First-principles data

ferroelectric Pca21-phase HfO2 with uncompensated V_O (3.12% of O sites), (111) film at +2% biaxial strain, Hf32O62 cell, single domain, axis 1 the long one and 3 along the polarization as counted from fluorite | r²SCAN+rVV10 (remark: not checked against measurements) | elastic constant C44: 91 GPa | elastic constant C55: 79 GPa | elastic constant C66: 124 GPa